Simulation summary

compound; space group; theory; mean distance between the vanadium site and the 7 closest atoms [Å]
VWO₄; #7; DFT-PBE; 2.071